PBE+D3 predicts that an aluminum-for-silicon substitution (6-fold site) in γ-Si$_{3}$N$_{4}$ [Fd$\bar{3}$m, No. 227] (1-in-12 replacement) (remark: doubtful: it includes the strain energy of another functional's geometry) has a substitution energy of 1.30 eV. BLYP+D3(BJ) predicts that N substituting for C in SnSi2CGe2 [P3m1] (1 in 4) (remark: doubtful: it includes the strain energy of another functional's geometry) has a substitution energy of -1.05 eV. DFT-LDA gives a tin-for-aluminum substitution (site 3 of 5) in ordered W$_{0.5}$Mo$_{0.5}$Al$_{5}$ [P312, No. 149] (1-in-30 replacement) a substitution energy of 0.96 eV. SevenNet-l3i5 (machine-learned potential) predicts that a ruthenium-for-iridium substitution in Co3 Ge1 Ir1 Si3 [R3, No. 146] (1-in-4 replacement) has a substitution energy of 0.08 eV. DFT-LDA gives Si substituting for As in InGaAsSb [P3m1] (1 in 9) a substitution energy of 0.46 eV. r2SCAN meta-GGA predicts that a boron-for-carbon substitution (site 2 of 3) in C6 Ge5 Si1 [P31m, No. 157] (1-in-18 replacement) has a substitution energy of 1.12 eV. optB88-vdW gives a tantalum-for-molybdenum substitution in 2H-MoS$_{2}$ [P6$_{3}$/mmc, No. 194] (1-in-8 replacement) (remark: doubtful: it includes the strain energy of another functional's geometry) a substitution energy of -0.50 eV. SevenNet-l3i5 (machine-learned potential) gives an arsenic-for-tellurium substitution (next to 3 Ge and 3 Sn) in Ge1 Se1 Sn2 Te2 [P3m1, No. 156] (1-in-8 replacement) a substitution energy of 0.46 eV. r2SCAN meta-GGA gives Al substituting for Si (site 1 of 4) in GeSi2N4 [Pm] (1 in 12) (remark: doubtful: it includes the strain energy of another functional's geometry) a substitution energy of 1.24 eV. MS2 gives a cadmium-for-aluminum substitution in Al4 Cu1 Rh1 [I422, No. 97] (1-in-16 replacement) (remark: doubtful: it includes the strain energy of another functional's geometry) a substitution energy of 0.88 eV. MACE-MPA-0 (machine-learned potential) predicts that an arsenic-for-carbon substitution (next to 1 Si and 3 Ta) in C2 Si1 Ta1 [P3m1, No. 156] (1-in-16 replacement) has a substitution energy of 1.18 eV. GGA-PBEsol gives a tin-for-aluminum substitution in Al1 As1 Ga2 Sb2 [Imm2, No. 44] (1-in-5 replacement) a substitution energy of 1.07 eV.